Calculated properties

## CdCoS2 in R3m
DFT-LDA results
N(E) within ~0.2 eV of E$_F$: 0.696 states/eV per atom
⟨v$_F$⟩: 3.120 10⁵ m/s
electron spin polarization in an energy window around E$_F$: -1.67 %
highest spin moment of any atom: 1.217 μ_B

## TiBiFe2O6 in R3
r2SCAN meta-GGA results
remark: not the ground state
N(E) within ~0.2 eV of E$_F$: 0.485 states/eV per atom
electron spin polarization in an energy window around E$_F$: -100 %
highest spin moment of any atom: 3.917 μ_B

## Ti$_3$HfCN$_3$ in R3m, +4.5% biaxial strain in the (0001) plane
AM05 results
N(E) within ~0.2 eV of E$_F$: 0.390 states/eV per atom

## TiHfCN in I$\bar{4}$m2
r2SCAN meta-GGA results
N(E) within ~0.2 eV of E$_F$: 0.288 states/eV per atom